Calculated properties

| Formula | Case | Theory | Remark | per-cell infrared absorption intensity for light polarized normal to the surface [km/mol] |
|---|---|---|---|---|
| α-cristobalite SiO2(101) with 4.9 single silanols per nm² | band of the Si-O stretch of OH bonded to Si (mixed with the bend of OH bonded to Si; motion of the slab's own bonds; 7 modes per cell) at the reacting site before the step O-H* + Si(nPr)(OMe)3 → O-Si(OMe)3* + C3H8, 1.6 nm² cell | PBEsol | not checked against measurements | 470 |